Calculated properties

PBEsol gives the (010) surface of In3GaPSb3 (Cm) (4.4 Å film) a theoretical smallest direct gap of 1.472 eV.